formula  system  functional  remark  IR intensity per cell with the field normal to the surface [km/mol]
α-cristobalite SiO2(101) with a single-silanol density of 4.9 nm⁻²  band of the bend of OH bonded to Si (one mode per cell) at the reacting site before the step Hf-O-H* + SiH(NMe2)3 → Hf-O-SiH(NMe2)2* + HNMe2 (earlier: HfCl4 binds at O-H and loses Cl as HCl, then H2O replaces the grafted group's Cl with OH, releasing HCl (three times)), 1.6 nm² surface cell  PBEsol  not checked against measurements  21